Calculated properties

1. tetragonal Sr2ZrGeO6 in I4/m, No. 87: HSE computed band gap 6.01 eV
2. monoclinic KCa4Hg2TlC16 in C2/m, No. 12: r2SCAN+rVV10 average volume per atom 15.5 Å³/atom